Calculated properties

r2SCAN gives a (201)-oriented surface of Sc3Se4 [C2/m] (terminated by Se over Sc) a workfunction of 4.06 eV.
r2SCAN+rVV10 gives a (001)-oriented surface of La4GeAsSe2 [P2/m] (terminated by half a plane of AsSe over 2 La) a workfunction of 4.32 eV.
r2SCAN predicts that a (0001)-oriented surface of Cu2Al3 [P-3m1] (terminated by Al over Cu) has a workfunction of 4.32 eV.
r2SCAN gives a (111)-oriented surface of Ru2HfSi [Fm-3m] (terminated by half a plane of Hf over Ru) a workfunction of 3.17 eV.
r2SCAN gives the (110) surface of Ti5Te [Cmmm] (ending in Te over Ti) a workfunction of 3.92 eV.
r2SCAN predicts that a (100)-oriented surface of Ta2Si [Pnma] (terminated by half a plane of Si over Ta) has a workfunction of 4.66 eV.
r2SCAN predicts that a (111)-oriented surface of Sc3SnB [Pm-3m] (terminated by half a plane of B over Sc3Sn) has a workfunction of 4.16 eV.
r2SCAN predicts that a (100)-oriented surface of PdO2 [Pnnm] (terminated by O over Pd) has a workfunction of 7.18 eV.
r2SCAN predicts that a (10-11)-oriented surface of Ru2Pt3 [R-3m] (terminated by Pt over Ru, Pt and Ru) has a workfunction of 5.12 eV.
r2SCAN predicts that a (010)-oriented surface of Gd2RuB6 [Pbam] (terminated by B over GdB) has a workfunction of 3.38 eV.
r2SCAN gives the (101) surface of MgVRhIr [P4mm] (ending in half a plane of Mg over Rh) a workfunction of 4.09 eV.
r2SCAN gives the (0001) surface of Sc6CoAl2 [P-62m] (ending in Sc3Co over Sc3Al2) a workfunction of 2.95 eV.
r2SCAN gives the (101) surface of LaRhIrGe2 [P4/nmm] (ending in RhGe over IrGe) a workfunction of 4.84 eV.
r2SCAN predicts that a (103)-oriented surface of CaLaSn [I4/mmm] (terminated by half a plane of Ca over La) has a workfunction of 2.34 eV.
r2SCAN gives the (001) surface of Ni3Ge2 [Pmma] (ending in Ge over 2 Ni) a workfunction of 4.55 eV.
r2SCAN predicts that a (100)-oriented surface of Y4Ge3 [I-43d] (terminated by half a plane of Y over Ge) has a workfunction of 2.84 eV.
r2SCAN predicts that a (100)-oriented surface of ordered Sr0.05Ca0.95 [P4/mmm] (terminated by 10 Ca over SrCa9) has a workfunction of 2.77 eV.
r2SCAN predicts that a (001)-oriented surface of V2Ru [I4/mmm] (terminated by V over V) has a workfunction of 3.87 eV.
r2SCAN gives a (0001)-oriented surface of Sr2CuZnO2Se2 [P3m1] (terminated by Se over Zn) a workfunction of 7.00 eV.
r2SCAN predicts that a (116)-oriented surface of La2IrGa10 [I4/mmm] (terminated by Ga over 3 Ga) has a workfunction of 4.15 eV.
r2SCAN predicts that the (011) surface of Ba3Al2Ge2 [Immm] (ending in Ba over Ge) has a workfunction of 2.14 eV.
r2SCAN gives the (100) surface of Sc6Ru7Al16 [Fm-3m] (ending in 4 Al over Sc) a workfunction of 4.08 eV.
r2SCAN+rVV10 gives the (100) surface of Ca2ScHfBi4 [P2/m] (ending in Bi over CaHf) a workfunction of 4.74 eV.
r2SCAN gives the (10-11) surface of BaLaPt2Zn2 [P-3m1] (ending in half a plane of Ba over Zn) a workfunction of 2.85 eV.